DFT-LDA gives a (001) slab of perovskite SnCaO3 (11.2 Å thick film) (remark: doubtful: it includes the strain energy of another functional's geometry) a surface energy per unit area of 1.60 J m-2.
DFT (PBE) predicts that the (010) surface of TiAl2 (space group Cmmm) (18.2 Å film) has a surface energy per unit area of 1.56 J m-2.
DFT (PBE) gives a (111) slab of cuprite (Cu2O) (5.0 Å thick film) a surface energy per unit area of 0.73 J m-2.
DFT-LDA gives a (11-20) slab of wurtzite ZnTe (space group P6_3mc) (6.4 Å thick film) a surface energy per unit area of 0.40 J m-2. In experiments on ZnTe (F-43m), the surface energy is 0.56 J/m² ((110) face, fracture energy, fracture experiments).
PBE+D3 gives a (11-20) slab of trigonal AlGaN2 (space group P3m1) (7.9 Å thick film) (remark: doubtful: it includes the strain energy of another functional's geometry) a surface energy per unit area of 2.27 J m-2.
DFT (r2SCAN) predicts that a (100) slab of orthorhombic NiGe (space group Pnma) (8.0 Å thick film) has a surface energy per unit area of 1.95 J m-2.
DFT-LDA gives a (100) slab of orthorhombic WTa (space group Cmmm) (8.0 Å thick film) a surface energy per unit area of 3.82 J m-2.
DFT (PBE) predicts that a (0001) slab of rhombohedral Mo3W (space group R-3m) (5.5 Å thick film) has a surface energy per unit area of 3.19 J m-2.